Simulation summary

Within r2SCAN, Zr3Co2Zn3 (P-62m) is found to have a real part of the dielectric function at 633 nm of 0.00 and an imaginary relative permittivity (2nk) at 633 nm of 25. Within r2SCAN, BiPd4As (C2/c) is found to have a real part of the dielectric function at 633 nm of -2.6 and an imaginary relative permittivity (2nk) at 633 nm of 19. Within r2SCAN, Pt3IrGe4 (Pm) is found to have a real part of the dielectric function at 633 nm of 11 and an imaginary relative permittivity (2nk) at 633 nm of 18. Within r2SCAN, Zr2Mg7 (P-31m) is found to have a real part of the dielectric function at 633 nm of -13 and an imaginary relative permittivity (2nk) at 633 nm of 29. BiAu2Ca3 (P-3m1) was studied in r2SCAN, where its real part of the dielectric function at 633 nm equals -5.3 and its imaginary relative permittivity (2nk) at 633 nm equals 18. GaAuZr2 (P4/mmm) was studied in r2SCAN, where its real part of the dielectric function at 633 nm equals -3.9 and its imaginary relative permittivity (2nk) at 633 nm equals 13. BaMg4 (I4/mmm) was studied in r2SCAN, where its real part of the dielectric function at 633 nm equals -16 and its imaginary relative permittivity (2nk) at 633 nm equals 16. NaEuB12 (Fm-3m) was studied in r2SCAN, where its real part of the dielectric function at 633 nm equals 5.0 and its imaginary relative permittivity (2nk) at 633 nm equals 1.6. Zn2Ag8Cu (C2/m) was studied in r2SCAN, where its real part of the dielectric function at 633 nm equals -18 and its imaginary relative permittivity (2nk) at 633 nm equals 2.5. B2 BeRh was studied in r2SCAN, where its real part of the dielectric function at 633 nm equals -11 and its imaginary relative permittivity (2nk) at 633 nm equals 6.3. PuAc2N4 (I4/mmm) was studied in r2SCAN, where its real part of the dielectric function at 633 nm equals 8.0 and its imaginary relative permittivity (2nk) at 633 nm equals 2.8. Within r2SCAN, ZnPd7 (Fm-3m) is found to have a real part of the dielectric function at 633 nm of -15 and an imaginary relative permittivity (2nk) at 633 nm of 16. Sc3AgAl3Si2 (P-62m) was studied in r2SCAN, where its real part of the dielectric function at 633 nm equals 3.0 and its imaginary relative permittivity (2nk) at 633 nm equals 23. Pd2P (Fm-3m) was studied in r2SCAN, where its real part of the dielectric function at 633 nm equals -6.2 and its imaginary relative permittivity (2nk) at 633 nm equals 6.8. In2Zn2Ca2Sr (R-3m) was studied in r2SCAN, where its real part of the dielectric function at 633 nm equals -4.2 and its imaginary relative permittivity (2nk) at 633 nm equals 26. Al3Zr3N (Fd-3m) was studied in r2SCAN, where its real part of the dielectric function at 633 nm equals 5.8 and its imaginary relative permittivity (2nk) at 633 nm equals 16. Within r2SCAN, CoRh4CuGa2 (P4/mmm) is found to have a real part of the dielectric function at 633 nm of -1.4 and an imaginary relative permittivity (2nk) at 633 nm of 26. IrCuZn (P3m1) was studied in r2SCAN, where its real part of the dielectric function at 633 nm equals -4.9 and its imaginary relative permittivity (2nk) at 633 nm equals 31. Within r2SCAN, Ag5BS4 (Pmmn) is found to have a real part of the dielectric function at 633 nm of 9.4 and an imaginary relative permittivity (2nk) at 633 nm of 3.9. GaNiTb (Pnma) was studied in r2SCAN, where its real part of the dielectric function at 633 nm equals -1.4 and its imaginary relative permittivity (2nk) at 633 nm equals 20. Pd3Ag3Te8 (R-3m) was studied in r2SCAN+rVV10, where its real part of the dielectric function at 633 nm equals -2.7 and its imaginary relative permittivity (2nk) at 633 nm equals 13. Within r2SCAN, Au4Na6K (P-6m2) is found to have a real part of the dielectric function at 633 nm of -1.5 and an imaginary relative permittivity (2nk) at 633 nm of 4.3. IrMn4Zr5 (P4/mmm) was studied in r2SCAN, where its real part of the dielectric function at 633 nm equals -4.9 and its imaginary relative permittivity (2nk) at 633 nm equals 32. GaRhSr (Pnma) was studied in r2SCAN, where its real part of the dielectric function at 633 nm equals -3.9 and its imaginary relative permittivity (2nk) at 633 nm equals 18. Within r2SCAN, La3Mg3PtAu2 (P-62m) is found to have a real part of the dielectric function at 633 nm of -8.5 and an imaginary relative permittivity (2nk) at 633 nm of 15. Within r2SCAN, Zn2Au6Cu (C2/m) is found to have a real part of the dielectric function at 633 nm of -15 and an imaginary relative permittivity (2nk) at 633 nm of 5.0. Within r2SCAN, ZnIr2Ge (P4/mmm) is found to have a real part of the dielectric function at 633 nm of 2.9 and an imaginary relative permittivity (2nk) at 633 nm of 18. Within r2SCAN, ZrRuSn (P4/nmm) is found to have a real part of the dielectric function at 633 nm of 15 and an imaginary relative permittivity (2nk) at 633 nm of 14. Cu2LuSi2 (I4/mmm) was studied in r2SCAN, where its real part of the dielectric function at 633 nm equals 1.2 and its imaginary relative permittivity (2nk) at 633 nm equals 21. MoHf4S (C2/m) was studied in r2SCAN, where its real part of the dielectric function at 633 nm equals 7.5 and its imaginary relative permittivity (2nk) at 633 nm equals 24. Within r2SCAN, AuPdIrLa2 (P4/nmm) is found to have a real part of the dielectric function at 633 nm of 4.3 and an imaginary relative permittivity (2nk) at 633 nm of 21. Within r2SCAN, SnNb3H2 (Ama2) is found to have a real part of the dielectric function at 633 nm of 6.8 and an imaginary relative permittivity (2nk) at 633 nm of 30.